Formula  Method  Remark  E_a from the adsorbed reactant [eV]
splitting of Ru(CO)2* into co-products Ru(CO)* and CO* on the (0001) face of ruthenium  optB88-vdW//rev-vdW-DF2  the same calculation in rev-vdW-DF2 missed its lab check  0.33